Computed values

We ran r2SCAN+rVV10 on Sn3Sr14As12 (No. 146) and found that its density is 4.85 g/cm³, its energy above competing phases is -23 meV/atom and its cohesive energy is 3.80 eV/atom.
When ZnSrAsF (No. 129) is calculated with r2SCAN meta-GGA, the density is 5.35 g/cm³, the energy above competing phases is -18 meV/atom and the cohesive energy is 3.87 eV/atom.
We ran r2SCAN meta-GGA on PbTi2SnO6 (Amm2) and found that its density is 6.40 g/cm³, its energy above competing phases is 46 meV/atom and its cohesive energy is 5.76 eV/atom.
When Sn8CuPb27Te36 (No. 6) is calculated with r2SCAN+rVV10, the density is 7.70 g/cm³, the energy above competing phases is 16 meV/atom, the cohesive energy is 3.28 eV/atom and the states at Fermi level is 0.14 per eV per atom.
When IrHoSr2O6 (No. 12) is calculated with r2SCAN meta-GGA, the density is 7.64 g/cm³, the energy above competing phases is -20 meV/atom and the states at Fermi level is 0.31 per eV per atom.
We ran r2SCAN meta-GGA on Ir2Mn (No. 141) and found that its density is 17.57 g/cm³, its energy above competing phases is 31 meV/atom, its cohesive energy is 6.12 eV/atom and its states at Fermi level is 0.61 per eV per atom.
We ran r2SCAN+rVV10 on Al5Sb3Te3 (No. 25) and found that its density is 4.36 g/cm³, its energy above competing phases is 7 meV/atom and its cohesive energy is 3.51 eV/atom.
When InCu2Ho6 (No. 71) is calculated with r2SCAN meta-GGA, the density is 8.87 g/cm³ and the states at Fermi level is 0.76 per eV per atom.
When Mg2ThSi2 (No. 123) is calculated with r2SCAN meta-GGA, the density is 5.41 g/cm³, the energy above competing phases is -19 meV/atom, the cohesive energy is 4.19 eV/atom and the states at Fermi level is 0.36 per eV per atom.
When Ga2Ca3P4 (No. 15) is calculated with r2SCAN meta-GGA, the density is 3.18 g/cm³, the energy above competing phases is -3 meV/atom and the cohesive energy is 3.88 eV/atom. Experiment gives Ga2Ca3P4 (C2/c) a density of 3.174 g/cm³ (monoclinic, single crystal, 200 K, X-ray density).
When TcMoTi (No. 63) is calculated with r2SCAN+rVV10, the density is 8.91 g/cm³, the energy above competing phases is -6 meV/atom, the cohesive energy is 6.27 eV/atom and the states at Fermi level is 0.44 per eV per atom.
When Rh3Nb13 (No. 38) is calculated with r2SCAN meta-GGA, the density is 9.16 g/cm³, the energy above competing phases is 43 meV/atom, the cohesive energy is 6.42 eV/atom and the states at Fermi level is 0.75 per eV per atom.
We ran r2SCAN meta-GGA on Cu7KP16 (No. 1) and found that its density is 3.85 g/cm³, its energy above competing phases is 95 meV/atom and its cohesive energy is 3.56 eV/atom.
When beta-CdP2 (P43212) is calculated with r2SCAN meta-GGA, the density is 4.14 g/cm³, the energy above competing phases is -46 meV/atom and the cohesive energy is 2.83 eV/atom. In experiments on CdP2 (α, Pna21), the density is 4.19 g/cm³ (single crystal, directly measured density).
When PdSi31B16P16 (No. 5) is calculated with r2SCAN meta-GGA, the density is 2.80 g/cm³, the energy above competing phases is 83 meV/atom and the cohesive energy is 4.89 eV/atom.
We ran r2SCAN+rVV10 on Ca4HfN4 (P-1) and found that its density is 4.38 g/cm³, its energy above competing phases is -5 meV/atom and its cohesive energy is 5.26 eV/atom.
We ran r2SCAN meta-GGA on SnGeTe2 (No. 6) and found that its density is 5.97 g/cm³, its energy above competing phases is 36 meV/atom and its cohesive energy is 3.05 eV/atom.
When VCdCuO4 (No. 63) is calculated with r2SCAN meta-GGA, the density is 5.53 g/cm³, the energy above competing phases is 27 meV/atom and the cohesive energy is 4.77 eV/atom.
We ran r2SCAN+D4 on BiSb24As7S48 (No. 8) and found that its density is 4.40 g/cm³ and its energy above competing phases is 14 meV/atom.
When Y12Si5S28 (P1) is calculated with r2SCAN+rVV10, the density is 3.72 g/cm³, the energy above competing phases is -2 meV/atom and the cohesive energy is 5.49 eV/atom. In the lab, Y6Si2.5S14 (alloy, hexagonal, P63) shows a density of 3.749 g/cm³ (173 K, X-ray density).
When ullmannite-type NiSbSe is calculated with r2SCAN+rVV10, the density is 7.69 g/cm³, the energy above competing phases is -28 meV/atom, the cohesive energy is 3.80 eV/atom and the states at Fermi level is 0.45 per eV per atom.
We ran r2SCAN meta-GGA on CoFe15P64 (No. 5) and found that its density is 4.24 g/cm³, its energy above competing phases is 37 meV/atom and its cohesive energy is 3.96 eV/atom.
When R-116 (C2F6) (No. 12) is calculated with r2SCAN+rVV10, the density is 2.49 g/cm³, the energy above competing phases is 66 meV/atom and the cohesive energy is 4.43 eV/atom.
When TiScN2 (No. 141) is calculated with r2SCAN meta-GGA, the density is 4.86 g/cm³, the energy above competing phases is 26 meV/atom, the cohesive energy is 6.61 eV/atom and the states at Fermi level is 0.33 per eV per atom.